First-principles data

rhombohedral Fe4Co3 [R-3m, No. 166] / MEAM (force field) / volume: 11.6 Å³ per atom
cubic YRu4As12 [Im-3, No. 204] / SevenNet-l3i5 (machine-learned potential) / volume: 18.7 Å³ per atom
tetragonal Sr2TiMoO6 [P4/mmm, No. 123] / HSE06 (remark: doubtful: a missing or small moment may come from starting with too little spin, or none) / volume: 12.1 Å³ per atom
rhombohedral Hf3O [R-3c, No. 167] / r²SCAN / volume: 17.0 Å³ per atom
trigonal CrMo3C2N2 [P3m1, No. 156] / r²SCAN / volume: 9.7 Å³ per atom
monoclinic In2Cu2Sn [C2/c, No. 15] / r²SCAN / volume: 20.2 Å³ per atom
monoclinic MgAg8Sn2 [C2/m, No. 12] / PET-OMat-S (machine-learned potential) / volume: 19.2 Å³ per atom
monoclinic SnGe4Si [Cm, No. 8] / HSE06 / volume: 24.2 Å³ per atom